DFT results

IrCl(CO)$_{3}$ on Al/Ir-terminated IrAl(110) by detailed balance with unit sticking on rev-vdW-DF2 (remark: this method missed its lab check on binding energies; some starts fell apart, so it may be short-lived) => log10 of the desorption rate constant in s⁻¹ at 200 °C -13.2, log10 of the desorption rate constant in s⁻¹ at 300 °C -7.6, log10 of the desorption rate constant in s⁻¹ at 400 °C -3.7
α-Al, Zr-vacancy pair (Zr$_{Al}$–V$_{Al}$), in the most stable geometry along its diffusion pathway by RPBE (remark: the same calculation in PBEsol missed its lab check) => Ω$_{rel}$ 2.3 Å^3
R-type (parallel) bilayer InSe with the stacking sequence AbbA BccB, out-of-plane pressure of 4 GPa, stacking labeled bottom to top, anions in uppercase by DFT (LDA) (remark: not checked against measurements) => valence-band maximum (VBM) vs. vacuum above the slab -5.608 eV, vacuum-aligned CBM (top-side vacuum reference) -4.713 eV
rs-MgO (16-f.u. supercell, 1 Mg replaced with Be), (001) film at +2% biaxial strain, space group Cm, pseudocubic axes a ≤ b, single domain at 0 K and fixed strain by r2SCAN+rVV10 with PBEsol's Born charges and ε∞ (remark: this method missed its lab check; r2SCAN+rVV10 misses the rise in permittivity seen in real (Be,Mg)O films) => avg. static dielectric constant κ 10.7, out-of-plane static dielectric constant 8.55, static relative permittivity along the a axis 11.8, static relative permittivity along the b axis 11.8, static permittivity parallel to the c axis 8.55